## PtNi<sub>2</sub>Cu<sub>3</sub> (space group No. 187)
hybrid DFT (HSE06) results
mean atomic volume: 12.2 Å^3/atom

## monoclinic AlNbO<sub>4</sub> (space group No. 12)
DFT (PBEsol) results
mean atomic volume: 11.8 Å^3/atom

## Ga4AlBP6 (space group P3m1)
DFT (PBEsol) results
remark: doubtful
average ε<sub>∞</sub>: 10.35
lattice thermal conductivity (κ<sub>xx</sub> + κ<sub>yy</sub> + κ<sub>zz</sub>)/3 at room temperature: 17.79 W/m·K
κ<sub>L</sub> perpendicular to c at room temperature: 19.72 W/m·K
c-axis κ<sub>lat</sub> at room temperature: 13.91 W/m·K
average κ<sub>L</sub> at room temperature (isotopically pure): 18.26 W/m·K
long-wavelength index of refraction (isotropic average): 3.217

## CsPbO<sub>6</sub>I (space group No. 149)
DFT (r2SCAN) results
remark: doubtful
hole eff. mass (directional harmonic avg.): 4.433 m0

## Cu<sub>2</sub>ThSb<sub>2</sub> (space group No. 164)
PET-OMat-S (machine-learned potential) results
lowest q = 0 optical phonon frequency ν<sub>opt</sub> (minus sign if imaginary): 28.08 cm^-1

## Zr2NiGe (space group P21/m)
DFT (PBEsol) results
lowest q = 0 optical phonon frequency ν<sub>opt</sub> (minus sign if imaginary): 93.41 cm^-1

## BaSrLa<sub>2</sub>Se<sub>6</sub> (space group No. 8)
DFT (PBEsol) results
Hill shear modulus: 10.63 GPa
aggregate Young's modulus Y (VRH): 28.64 GPa
Poisson's ratio (Voigt–Reuss–Hill average): 0.347
polycrystalline longitudinal sound velocity: 3.135 km/s
v<sub>t</sub> (polycrystal): 1.516 km/s

## MgLaCu2Ge2 (space group P-3m1)
DFT (PBEsol) results
C33: 135.3 GPa
C44: 52.57 GPa
Drude ħω_p (rms average over x, y and z): 4.429 eV
in-plane Drude plasma frequency: 4.345 eV
free-carrier plasma energy in the c direction: 4.594 eV
product of resistivity and electron mean free path, averaged over directions: 15.55 10⁻¹⁶ Ω m²